DFT results

TaVO5(010) slab (#11), 7.5 Å slab by PET-MAD-S 1.6 (machine-learned potential) => specific surface energy 0.58 J/m^2